First-principles data

Compound & Theory & Result \\
\hline
C-decorated Σ9(114) GB of Cu (interstitial position 1) & LDA (VASP, on a learned potential's structure) & segregation energy normalised per defect -0.338 eV; grain boundary energy (GBE) 0.608 J/m2 \\
(11$\bar{2}$3) Ru grain boundary containing one C atom in each of interstitial voids 1 and 2 & PET-MAD (a learned potential) & segregation energy normalised per defect -1.04 eV; grain boundary energy (GBE) 0.413 J/m2; GB expansion e$_{GB}$ 0.503 Å \\
Cu Σ5(210) GB + S_i (site 1, ×5 cell) & DFT (r2SCAN) & segregation energy normalised per defect -0.95 eV; GB expansion e$_{GB}$ 0.517 Å; specific resistance AR 0.3201 fΩ m² \\
S-doped W Σ3(112) GB (substitution at the open site, 4-fold cell) & PET-MAD (a learned potential, grain ang: 16, relaxed ang: 12) & segregation energy normalised per defect -0.293 eV; GB expansion e$_{GB}$ 0.372 Å \\
Ru(20$\bar{2}$1) GB with O_i at site 1 and O_Ru at the small-volume site & PET-MAD (a learned potential) & segregation energy normalised per defect -1.22 eV; grain boundary energy (GBE) -0.808 J/m2; GB expansion e$_{GB}$ 0.696 Å \\
Σ5 (210) grain boundary in rhodium with fluorine replacing the host atom at the spacious site & PET-MAD (a learned potential) & segregation energy normalised per defect -1.47 eV; GB expansion e$_{GB}$ 0.829 Å \\
Σ13(320) grain boundary in Mo with C in hole 1 and C in hole 2 and C in hole 3 and C for its tight atom & PET-MAD (a learned potential) & segregation energy normalised per defect -1.30 eV; grain boundary energy (GBE) -0.631 J/m2; GB expansion e$_{GB}$ 0.695 Å \\
Cu Σ3(111) grain boundary with a vacancy at the loose site & PET-MAD (a learned potential) & segregation energy normalised per defect -1.19 eV; grain boundary energy (GBE) 0.0283 J/m2; GB expansion e$_{GB}$ -0.000264 Å \\
a Σ3(112) grain boundary in Mo with O in hole 1 and S for its tight atom, in a 2-fold cell & PET-MAD (a learned potential) & segregation energy normalised per defect -1.17 eV; grain boundary energy (GBE) -0.955 J/m2; GB expansion e$_{GB}$ 0.858 Å \\
Σ13(320) grain boundary in Mo, second form, with C in hole 1 and O in hole 2 & PET-MAD (a learned potential) & segregation energy normalised per defect -2.30 eV; grain boundary energy (GBE) -0.0993 J/m2; GB expansion e$_{GB}$ 0.338 Å \\
B-doped W Σ19(116) grain boundary (dopants in interstitial positions 1 and 2) & r²SCAN (our DFT code, on a learned potential's structure, mesh ang: 32) & segregation energy normalised per defect -3.43 eV; grain boundary energy (GBE) -0.766 J/m2 \\
a Σ11(113) grain boundary in Ir with B in hole 1 and H in hole 2 & DFT (r2SCAN) & segregation energy normalised per defect -0.694 eV; grain boundary energy (GBE) -1.21 J/m2; GB expansion e$_{GB}$ 0.784 Å; specific resistance AR 0.5535 fΩ m² \\
a (21-30) grain boundary in Ru, second form, with its roomy atom taken out & PET-MAD (a learned potential) & segregation energy normalised per defect -1.15 eV; grain boundary energy (GBE) 2.19 J/m2; GB expansion e$_{GB}$ 0.357 Å \\
Σ11(113) grain boundary in iridium with phosphorus occupying interstitial position 1 & PET-MAD (a learned potential) & segregation energy normalised per defect -0.741 eV; grain boundary energy (GBE) -0.509 J/m2; GB expansion e$_{GB}$ 0.948 Å \\
Σ17(410) Cu GB with C_i at site 2 and S_Cu at the tight site & r²SCAN (our DFT code, relaxing) & segregation energy normalised per defect -1.01 eV; grain boundary energy (GBE) -0.219 J/m2; GB expansion e$_{GB}$ 1.01 Å; specific resistance AR 0.6512 fΩ m² \\
Σ13(320) CSL boundary in Cu decorated with C both in interstitial void 1 and in place of the roomy-site Cu atom, and with O in interstitial void 3 & PET-MAD (a learned potential) & segregation energy normalised per defect -0.894 eV; GB expansion e$_{GB}$ 1.47 Å \\
a Σ3(111) grain boundary in Co with C for its tight atom, in a 4-fold cell & PET-OMATPES (a learned potential) & segregation energy normalised per defect 1.29 eV; grain boundary energy (GBE) 1.09 J/m2; GB expansion e$_{GB}$ 0.511 Å \\
P-decorated Σ9(221) GB of Co (interstitial position 1) & PET-OMATPES (a learned potential) & segregation energy normalised per defect -0.837 eV; grain boundary energy (GBE) 0.611 J/m2; GB expansion e$_{GB}$ 0.639 Å \\
(10-15) grain boundary in Ru with C in hole 1 and S for its roomy atom and S for its tight atom & PET-MAD (a learned potential) & segregation energy normalised per defect -1.05 eV; grain boundary energy (GBE) 0.163 J/m2; GB expansion e$_{GB}$ 1.06 Å \\
S-doped Mo Σ19(116) grain boundary (dopants in interstitial positions 1 and 3) & PET-MAD (a learned potential) & segregation energy normalised per defect -2.53 eV; grain boundary energy (GBE) -0.772 J/m2; GB expansion e$_{GB}$ 0.767 Å \\
O-decorated Σ9(114) GB of Mo (interstitial position 2) & PET-MAD (a learned potential) & segregation energy normalised per defect -2.06 eV; grain boundary energy (GBE) 0.28 J/m2; GB expansion e$_{GB}$ 0.436 Å \\
Mo Σ5(100) twist GB containing a vacancy at the expanded site & PET-MAD (a learned potential) & segregation energy normalised per defect -0.407 eV; grain boundary energy (GBE) 2.82 J/m2; GB expansion e$_{GB}$ 0.306 Å \\
a Σ17(410) grain boundary in Cu with O in hole 1 & DFT (r2SCAN) & segregation energy normalised per defect -1.01 eV; grain boundary energy (GBE) 0.366 J/m2; GB expansion e$_{GB}$ 0.612 Å; specific resistance AR 0.6231 fΩ m² \\
Σ11(113) grain boundary in rhodium with hydrogen occupying interstitial position 1 & PET-MAD (a learned potential) & segregation energy normalised per defect -0.202 eV; grain boundary energy (GBE) 0.158 J/m2; GB expansion e$_{GB}$ 0.249 Å \\
W Σ13(510) GB with interstitial P at site 1 & r²SCAN (our DFT code, on a learned potential's structure, coarse mesh) & segregation energy normalised per defect -3.37 eV \\
a (20-21) grain boundary in Ru with O in hole 1 and C in hole 3 and O for its roomy atom & DFT (r2SCAN) & segregation energy normalised per defect -1.45 eV; GB expansion e$_{GB}$ 1.13 Å; specific resistance AR 1.141 fΩ m² \\
Σ13(320) Mo grain boundary with S and C at interstitial sites 1 and 2, respectively & PET-MAD (a learned potential) & segregation energy normalised per defect -2.05 eV; GB expansion e$_{GB}$ 0.504 Å \\
(11$\bar{2}$1) grain boundary in ruthenium with sulfur atoms filling interstices 1 and 2 and replacing the host atoms at the open and crowded sites & PET-MAD (a learned potential, grain ang: 16, relaxed ang: 11) & segregation energy normalised per defect -0.876 eV; grain boundary energy (GBE) -2.00 J/m2; GB expansion e$_{GB}$ 2.89 Å \\
a Σ5(310) grain boundary in W with Si in hole 1 & PET-MAD (a learned potential) & segregation energy normalised per defect -2.04 eV; GB expansion e$_{GB}$ 0.800 Å \\
Mo Σ13(320) GB with interstitial B at site 1 & r²SCAN (VASP, on a learned potential's structure, coarse mesh) & segregation energy normalised per defect -3.28 eV; grain boundary energy (GBE) 0.434 J/m2 \\
Σ5(310) Co grain boundary (variant 2) interstitially doped with B (site 2) and S (site 3) & PET-OMATPES (a learned potential) & segregation energy normalised per defect -1.41 eV; grain boundary energy (GBE) -0.547 J/m2; GB expansion e$_{GB}$ 1.24 Å \\
a Σ9(221) grain boundary in Ir with Si in hole 1 & PET-MAD (a learned potential) & segregation energy normalised per defect -0.78 eV; grain boundary energy (GBE) 0.604 J/m2; GB expansion e$_{GB}$ 0.680 Å \\